Mn2AlO6 (P-31m) / r2SCAN+U / plasma energy ħω_p: 1.26 eV / RMS Fermi velocity: 0.88 ×10⁵ m/s / product of resistivity and mean free path: 28.8 ×10⁻¹⁶ Ω m² / smallest intraband plasma frequency: 1.10 eV / maximum plasma energy ħω_p: 1.54 eV / figure of merit ρλ along the optimal transport axis: 20.0 ×10⁻¹⁶ Ω m²
Ag4InGa2 (P1) / r²SCAN / plasma energy ħω_p: 4.87 eV / RMS Fermi velocity: 7.99 ×10⁵ m/s / product of resistivity and mean free path: 17.5 ×10⁻¹⁶ Ω m² / smallest intraband plasma frequency: 4.39 eV / maximum plasma energy ħω_p: 5.24 eV / figure of merit ρλ along the optimal transport axis: 15.3 ×10⁻¹⁶ Ω m²
TiTa2Rh3 (Cmmm) / r²SCAN / plasma energy ħω_p: 4.94 eV / RMS Fermi velocity: 4.17 ×10⁵ m/s / product of resistivity and mean free path: 9.86 ×10⁻¹⁶ Ω m² / smallest intraband plasma frequency: 3.69 eV / maximum plasma energy ħω_p: 5.47 eV / figure of merit ρλ along the optimal transport axis: 7.98 ×10⁻¹⁶ Ω m²
LaCu2In2 (I4/mmm) / r²SCAN / plasma energy ħω_p: 5.23 eV / RMS Fermi velocity: 6.46 ×10⁵ m/s / product of resistivity and mean free path: 12.2 ×10⁻¹⁶ Ω m² / smallest intraband plasma frequency: 4.26 eV / maximum plasma energy ħω_p: 5.66 eV / figure of merit ρλ along the optimal transport axis: 10.5 ×10⁻¹⁶ Ω m²
Mg3CuAu6 (P21/m) / r²SCAN / plasma energy ħω_p: 5.94 eV / RMS Fermi velocity: 9.33 ×10⁵ m/s / product of resistivity and mean free path: 13.8 ×10⁻¹⁶ Ω m² / smallest intraband plasma frequency: 4.81 eV / maximum plasma energy ħω_p: 7.12 eV / figure of merit ρλ along the optimal transport axis: 9.98 ×10⁻¹⁶ Ω m²
ordered Sr0.5Ca0.5LaS2 (P2/m) / r2SCAN+rVV10 / plasma energy ħω_p: 3.81 eV / RMS Fermi velocity: 5.88 ×10⁵ m/s / product of resistivity and mean free path: 20.9 ×10⁻¹⁶ Ω m² / smallest intraband plasma frequency: 3.33 eV / maximum plasma energy ħω_p: 4.10 eV / figure of merit ρλ along the optimal transport axis: 18.5 ×10⁻¹⁶ Ω m²
Y2MoC2 (P42/mnm) / r²SCAN / plasma energy ħω_p: 2.12 eV / RMS Fermi velocity: 2.66 ×10⁵ m/s / product of resistivity and mean free path: 30.8 ×10⁻¹⁶ Ω m² / smallest intraband plasma frequency: 1.93 eV / maximum plasma energy ħω_p: 2.21 eV / figure of merit ρλ along the optimal transport axis: 29.6 ×10⁻¹⁶ Ω m²
ScVRu2 (Fm-3m) / r²SCAN / plasma energy ħω_p: 3.17 eV / RMS Fermi velocity: 5.51 ×10⁵ m/s / product of resistivity and mean free path: 28.7 ×10⁻¹⁶ Ω m²
Rh5Al6 (Immm) / r²SCAN / plasma energy ħω_p: 4.33 eV / RMS Fermi velocity: 5.78 ×10⁵ m/s / product of resistivity and mean free path: 17.9 ×10⁻¹⁶ Ω m² / smallest intraband plasma frequency: 3.23 eV / maximum plasma energy ħω_p: 5.56 eV / figure of merit ρλ along the optimal transport axis: 10.4 ×10⁻¹⁶ Ω m²
GaZr4S8 (R-3m) / r2SCAN+rVV10 / plasma energy ħω_p: 2.08 eV / RMS Fermi velocity: 3.52 ×10⁵ m/s / product of resistivity and mean free path: 42.1 ×10⁻¹⁶ Ω m² / smallest intraband plasma frequency: 0.96 eV / maximum plasma energy ħω_p: 2.46 eV / figure of merit ρλ along the optimal transport axis: 30.8 ×10⁻¹⁶ Ω m²
Ti3Rh3Ga2 (R3m) / r²SCAN / plasma energy ħω_p: 0.80 eV / RMS Fermi velocity: 1.59 ×10⁵ m/s / product of resistivity and mean free path: 161 ×10⁻¹⁶ Ω m² / smallest intraband plasma frequency: 0.72 eV / maximum plasma energy ħω_p: 0.94 eV / figure of merit ρλ along the optimal transport axis: 129 ×10⁻¹⁶ Ω m²
BaMg5Ag2 (Immm) / r²SCAN / plasma energy ħω_p: 5.03 eV / RMS Fermi velocity: 6.31 ×10⁵ m/s / product of resistivity and mean free path: 13.7 ×10⁻¹⁶ Ω m² / smallest intraband plasma frequency: 4.51 eV / maximum plasma energy ħω_p: 5.72 eV / figure of merit ρλ along the optimal transport axis: 10.4 ×10⁻¹⁶ Ω m²
Fe2PdSe4 (C2/m) / r²SCAN / plasma energy ħω_p: 2.15 eV / RMS Fermi velocity: 2.27 ×10⁵ m/s / product of resistivity and mean free path: 27.3 ×10⁻¹⁶ Ω m² / smallest intraband plasma frequency: 1.54 eV / maximum plasma energy ħω_p: 2.48 eV / figure of merit ρλ along the optimal transport axis: 21.2 ×10⁻¹⁶ Ω m²
YZn2In2 (I4/mmm) / r²SCAN / plasma energy ħω_p: 4.61 eV / RMS Fermi velocity: 9.05 ×10⁵ m/s / product of resistivity and mean free path: 22.4 ×10⁻¹⁶ Ω m² / smallest intraband plasma frequency: 3.50 eV / maximum plasma energy ħω_p: 5.07 eV / figure of merit ρλ along the optimal transport axis: 19.4 ×10⁻¹⁶ Ω m²
PdPt3Zn7 (Cmcm) / r²SCAN / plasma energy ħω_p: 4.97 eV / RMS Fermi velocity: 7.31 ×10⁵ m/s / product of resistivity and mean free path: 15.6 ×10⁻¹⁶ Ω m² / smallest intraband plasma frequency: 4.65 eV / maximum plasma energy ħω_p: 5.42 eV / figure of merit ρλ along the optimal transport axis: 12.5 ×10⁻¹⁶ Ω m²
Al3Ge (Pm-3m) / r²SCAN / plasma energy ħω_p: 12.25 eV / RMS Fermi velocity: 15.5 ×10⁵ m/s / product of resistivity and mean free path: 5.25 ×10⁻¹⁶ Ω m²